## subsurface B interstitial in Cu(100), B in its lowest-energy position at depths up to 2.15 Å, 1.7 atoms nm⁻²
rev-vdW-DF2 results
remark: a host atom moved far off its site; metastable, as a structure with a displaced host atom lies lower
B local vibrational mode (LVM) frequency, lowest of three, host frozen: 328 cm^-1
vibrational wavenumber of B in the frozen host (intermediate mode of three): 417 cm^-1
highest of three vibrational eigenfrequencies with only the B atom free to move: 597 cm^-1